First-principles data

1. H2O2 adsorbed on H-terminated 4H-SiC(0001), with one H on each top Si atom, coverage 1.02 per nm², reacted: split into OH (with H from the surface, on Si) and OH2 (unbound), 1 O-O and 1 O-H bonds opened and 1 O-H bond formed: RPBE-D3//r²SCAN+rVV10 (remark: not checked against measurements; other products may be lower) reactive adsorption energy from the gas (negative if exothermic) -4.55 eV
2. AlMe2Cl adsorbed on GaN(0001), with three F for every four top Ga atoms, coverage 0.95 per nm², reacted: split into AlC2H6 (on F and Ga) and Cl (on Ga), 1 Al-Cl bond opened: RPBE-D3//r²SCAN+rVV10 (remark: not checked against measurements; the slab has an unscreened polarization field; counts from the monomer, though the vapour can be largely dimers; other products may be lower) reactive adsorption energy from the gas (negative if exothermic) -3.43 eV
3. HCl-adsorbed hydroxylated α-Al2O3 (0001) surface, 15.3 bridging OH groups/nm², coverage 0.73 per nm², reacted: split into Cl (unbound) and H (on O), 1 Cl-H bond opened: RPBE-D3//r²SCAN+rVV10 (remark: not checked against measurements; other products may be lower) reactive adsorption energy from the gas (negative if exothermic) -0.96 eV
4. SiH2 on the bare (010) surface of orthorhombic NiSi (Pnma, b the shortest lattice parameter), coverage 0.89 per nm², reacted: split into SiH (on Ni and Si) and H (on Ni), 1 Si-H bond opened: RPBE (remark: not checked against measurements; the thin slab distorts; the surface is metastable, as it has a lower form; other products may be lower) reactive adsorption energy from the gas (negative if exothermic) -3.48 eV
5. HBr adsorbate on θ-TaN(0001) with 100% NH occupancy of the next N layer sites, coverage 1.12 per nm², reacted: split into Br (unbound) and H (on N), 1 Br-H bond opened: vdW-DF2 (remark: not checked against measurements; an idealized termination; other products may be lower) reactive adsorption energy from the gas (negative if exothermic) -0.45 eV
6. AlMe3 adsorbed on β-Si3N4(0001) with 6.0 F and 6.0 NH per nm², coverage 0.67 per nm², reacted: split into AlC2H6F (with F from the surface, unbound) and CH3 (on Si), 1 Al-C bond opened: r²SCAN+rVV10 (remark: not checked against measurements; counts from the monomer, though the vapour can be largely dimers; other products may be lower) reactive adsorption energy from the gas (negative if exothermic) -0.95 eV
7. H2S/hexagonal La2O3(0001) (clean), coverage 0.83 per nm², reacted: split into SH (on La) and H (on O), 1 S-H bond opened: r²SCAN+rVV10 (remark: not checked against measurements; other products may be lower) reactive adsorption energy from the gas (negative if exothermic) -1.29 eV
8. TaCl5 adsorbed on amorphous InGaZnO4 with 6.9 OH per nm², coverage 0.86 per nm², reacted: split into TaCl4 (on In and O) and Cl (on Ga), 1 Ta-Cl bond opened: HSE06-D3//r²SCAN+rVV10 (remark: not checked against measurements; one small patch, and a learned potential made the glass; the surface is metastable, as it has a lower form; other products may be lower) reactive adsorption energy from the gas (negative if exothermic) -3.37 eV
9. SiCl4(ads) on a-HfO2, OH site density 6.7 /nm², coverage 0.84 per nm², reacted: split into SiCl3 (on O) and Cl (on Hf), 1 Si-Cl bond opened: ωB97M-V//r²SCAN+rVV10 (remark: not checked against measurements; one small patch, and a learned potential made the glass; other products may be lower) reactive adsorption energy from the gas (negative if exothermic) -2.13 eV
10. PH3 adsorbed on the clean β-Mo2N(001) surface, coverage 0.69 per nm², reacted: split into PH (on Mo) and 2 × H (on Mo), 2 P-H bonds opened: vdW-DF2 (remark: the same calculation in r2SCAN+rVV10 missed its lab check; the surface is metastable, as it has a lower form; other products may be lower) reactive adsorption energy from the gas (negative if exothermic) -1.88 eV
11. CF adsorbed on bare RuAl(110), coverage 1.00 per nm², reacted: split into C (on Al and Ru) and F (on Al and Ru), 1 C-F bond opened: r²SCAN+rVV10 (remark: this method missed its lab check; other products may be lower) reactive adsorption energy from the gas (negative if exothermic) -6.40 eV
12. B2H6 on unpassivated, bare Ru(0001), coverage 0.99 per nm², reacted: split into B2H5 (on Ru) and H (on Ru), 2 B-H bonds opened: rev-vdW-DF2 (remark: the same calculation in r2SCAN+rVV10 missed its lab check) reactive adsorption energy from the gas (negative if exothermic) -3.25 eV
13. ZnEt2 adsorbed on fluorinated rutile TiO2(110), with 5.2 terminal F and 5.2 bridging F per nm², coverage 0.87 per nm², reacted: its Zn on 2 F and 1 O, rearranged, and in the adsorbate 1 Zn-C bond opened and 1 Zn-H and 1 C-C bonds formed: r²SCAN+rVV10 (remark: not checked against measurements; depends on the slab's thickness; the surface is metastable, as it has a lower form; other products may be lower) reactive adsorption energy from the gas (negative if exothermic) -2.82 eV
14. Si0.5Ge0.5(100)-(2×1) with H-capped dimers (one H per dimer atom) and adsorbed XeF2, coverage 0.82 per nm², reacted: split into Xe (unbound), F (on Si) and F (on Ge), 2 Xe-F bonds opened: rev-vdW-DF2//r²SCAN+rVV10 (remark: not checked against measurements; one random arrangement of the alloy; other products may be lower) reactive adsorption energy from the gas (negative if exothermic) -5.44 eV
15. SO2 adsorbed on the α-cristobalite SiO2 (101) surface with 2.4 OSiMe3 nm⁻² and 2.4 OH nm⁻², coverage 0.61 per nm², reacted: CH3SO2 (with CH3 from the surface, on Si): rev-vdW-DF2//r²SCAN+rVV10 (remark: not checked against measurements; one of several forms of this termination; other products may be lower) reactive adsorption energy from the gas (negative if exothermic) -1.09 eV
16. hexafluoroacetylacetone (enol) adsorbed on bare monoclinic ZrO2(-111), coverage 0.75 per nm², reacted: split into C5HO2F6 (on Zr) and H (on O), 1 O-H bond opened: rev-vdW-DF2//r²SCAN+rVV10 (remark: not checked against measurements; other products may be lower) reactive adsorption energy from the gas (negative if exothermic) -2.31 eV